Computed values

[r2SCAN meta-GGA] Cs2NaAlH6 (R-3m): energy separation ΔE to the next valence band = 0.13 eV
[r2SCAN+rVV10] S2SnTe3Y6 (C2/m, #12) (remark: metallic, and in good metals electrons carry most of the heat): bulk modulus divided by modulus of rigidity = 1.71, longitudinal wave velocity = 4.73 km/s, shear wave velocity = 2.71 km/s, mean acoustic wave velocity = 3.01 km/s, Θ_D = 301 K, minimum lattice thermal conductivity = 0.64 W/m·K
[r2SCAN with spin–orbit coupling] BaKPS4 (Pnma, #62): valence-band spin splitting Δ_v = 0.00 meV, spin-splitting parameter α of the valence band = 0.00 eV Å, spin splitting of the conduction band = 0.00 meV, coefficient α of the linear-in-k spin splitting in the conduction band = 0.00 eV Å
[r2SCAN meta-GGA] Cu6Zn8Ge (R-3): free-carrier plasma energy without interband screening = 5.97 eV, lowest unscreened intraband plasma energy over electric-field directions = 5.21 eV, first (lowest) plasmon energy = 13.65 eV, quasi-static Q_LSPR (−ε_1/ε_2) at 633 nm = 0.80, solar-weighted absorptance of an optically thick sample = 27 %, VLT (10 nm film) = 24 %
[r2SCAN meta-GGA] Al3CuSc3Si2 (P-62m, #189): mean atomic volume = 16.7 Å3/atom
[r2SCAN meta-GGA] zinc monoarsenide (Imm2, #44): Zn–As nearest-neighbor distance = 2.44 Å
[r2SCAN+U] Ba2FeScO6 (Fm-3m): B_0 = 150 GPa
[r2SCAN meta-GGA] AuCaPt (Imma, #74): elastic stiffness C44 = 64.5 GPa, elastic stiffness C55 = 60.9 GPa, elastic stiffness C66 = 35.3 GPa
[r2SCAN meta-GGA] Hf2RuZn (P4/mmm, #123): calculated band gap with SOC = 0.00 eV
[r2SCAN+rVV10] C8H8Ag2N4O5S (P-1, #2): E_form = -0.28 eV per atom
[r2SCAN meta-GGA] Mg14SiY (Amm2, #38): ρλ along the worst axis = 26.2 ×10⁻¹⁶ Ω m²
[HSE06 hybrid DFT] Br6Li2Tc (R-3, #148): calculated electronic band gap = 2.73 eV
[r2SCAN+U] CoCuNaO4 (P2/m, #10): Co–O nearest-neighbor distance = 1.88 Å, Cu–O nearest-neighbor distance = 1.92 Å, Na–O nearest-neighbor distance = 2.36 Å
[r2SCAN meta-GGA] CuRh2Sn4 (R-3m, #166): reflectance (λ = 450 nm) = 55 %, reflectance (λ = 550 nm) = 52 %, reflectance (λ = 633 nm) = 56 %, reflectance (λ = 650 nm) = 56 %
[r2SCAN meta-GGA] AuCuSe2Te2 (P2/c, #13): mean atomic volume = 24.9 Å3/atom
[r2SCAN+rVV10] RhTa2Te6 (C2/m, #12): E_form = -0.39 eV per atom
[r2SCAN meta-GGA] C2Mn4PZn (P-6m2, #187): free-carrier plasma energy without interband screening = 2.40 eV, lowest unscreened intraband plasma energy over electric-field directions = 1.79 eV, first (lowest) plasmon energy = 15.90 eV, solar-weighted absorptance of an optically thick sample = 46 %, VLT (10 nm film) = 20 %, spectral width of the hyperbolic regime = 0.00 eV
[HSE06 hybrid DFT] magnesium thiogallate (C2/c, #15): calculated electronic band gap = 3.22 eV
[r2SCAN+rVV10] Ag3Pd3Te8 (R-3m, #166): reflectance (λ = 450 nm) = 50 %, reflectance (λ = 550 nm) = 51 %, reflectance (λ = 633 nm) = 51 %, reflectance (λ = 650 nm) = 52 %
[r2SCAN meta-GGA] Au2In2Ni3 (R-3m, #166): B_0 = 136 GPa
[r2SCAN meta-GGA] LuCu2O4 (C2/c): density-of-states mass of conduction electrons = 1.6 m0, electron effective density of states (Nc) at 300 K = 5.1e+19 cm^-3, splitting between the lowest CB and the next like-spin CB = 0.49 eV, m_h* = 4.7 m0, hole DOS effective mass = 7.6 m0, valence band effective density of states N_v at 300 K = 5.3e+20 cm^-3
[r2SCAN with spin–orbit coupling] Ca7TiN6 (Ibam): valence-band spin splitting Δ_v = 0.00 meV, spin-splitting parameter α of the valence band = 0.00 eV Å, spin splitting of the conduction band = 0.00 meV, coefficient α of the linear-in-k spin splitting in the conduction band = 0.00 eV Å
[r2SCAN meta-GGA] Hf2Ir3Ru3 (Pmmm, #47): ρλ along the worst axis = 8.35 ×10⁻¹⁶ Ω m²
[r2SCAN meta-GGA] Au2Ca3Zn (P4/mmm, #123): mean atomic volume = 23.7 Å3/atom